Computed values

| Crystal | Case | Theory | Remark | Number of free holes per dopant |
|---|---|---|---|---|
| Zn_In-substituted γ-InSe (R3m) at an Zn fraction of 6.25% on the In site, 1.1×10²¹ cm⁻³ | layered bulk, q = 0 dopants in a periodic supercell, site adjacent to 3 Se and 1 In on the −z side of its layer, cell fixed at the host r2SCAN+rVV10 lattice, dopant site 3m, spin-orbit coupling not included | TASK on r2SCAN+rVV10 geometries | not checked against measurements; another form is close in energy, and other methods may prefer it | 1 |